{"formula": "dissociative electron ionisation of an isolated SbCl2I molecule giving neutral SbCl2, I⁺ and 2 outgoing electrons", "xc": "B2GP-PLYP-D3(BJ)//ωB97X-D3(BJ)", "remark": "not checked against measurements", "thermochemical reaction threshold ΔE(0 K) [eV]": 12.44}